First-principles data

We ran HSE06 on the Co_Zn defect in Zn₂SnO₄ (P4₁22) (Wyckoff 4a site, 6-fold coordinated by O, mean neighbour distance 2.13 Å) (remark: this charge state isn't settled) and found that its shortest Co–O separation, defect charge +2 is 1.88 Å, its Co off-site displacement, q = +2 is 0.11 Å, its shortest Co–O separation, defect charge +1 is 1.93 Å, its Co off-site displacement, q = +1 is 0.12 Å, its shortest Co–O separation, defect charge 0 is 2.07 Å and its Co off-site displacement, q = 0 is 0.05 Å.